Calculated properties

Compound  Case  Functional  Remark  Result
amorphous SiBCN network in which 8% of the atoms are hydrogen (simulation cell Si<sub>28</sub>B<sub>24</sub>N<sub>54</sub>C<sub>8</sub>H<sub>10</sub>)  reaction B-N + H2 → B-H + H-N of one molecule with one B-N bond, at one 1.44 Å bond picked for a low product, with the attacked B bonded to 2 N and 1 C, and the leaving N to 1 H and 2 B at angles of 104° and 114° to the bond, at the transition state  r²SCAN+rVV10  the glass is a bond-switching model; a higher saddle may lie on the way  partial-Hessian imaginary frequency (remaining host atoms fixed) 1197 cm-1; distance between the attacked B and the leaving N 1.66 Å; interatomic distance from the attacked B center to the attacking H of the reacting molecule 1.36 Å; r(attacking H···transferred H) 0.96 Å; distance d(N–H) between the leaving and transferred atoms 1.44 Å
amorphous SiOCN network in which 11% of the atoms are hydrogen (simulation cell Si<sub>40</sub>O<sub>40</sub>N<sub>18</sub>C<sub>10</sub>H<sub>14</sub>)  reaction Si-O + NH3 → Si-NH2 + H-O of one molecule with one Si-O bond, transition structure for scission of a representative 1.64 Å bond in a 114° Si–O–Si bridge, target Si bound to 4 O, departing O to 2 Si  r²SCAN+rVV10  the glass is a bond-switching model; the search may have missed a lower form  partial-Hessian imaginary frequency (remaining host atoms fixed) 402 cm-1; distance between the attacked Si and the leaving O 2.56 Å; distance between the attacked Si and the N of the molecule 1.80 Å; separation between the incoming molecule's N and the transferred H 1.26 Å; distance d(O–H) between the leaving and transferred atoms 1.15 Å